crystal & theory & remark & energy of the substitutional Ta above the most stable state of Ta there [eV] & energy of the pair of substitutional Ta and a vacancy on Rh sites above the most stable state of Ta there [eV] & energy of the Ta interstitial or interstitialcy above the most stable state of Ta there [eV] \\
\hline
Ta GB diffusion in fcc Rh (along the Σ3(112)[1$\bar{1}$0] STGB) & RPBE & the same calculation in r2SCAN missed its lab check & 0.00 & 1.31 & 2.58 \\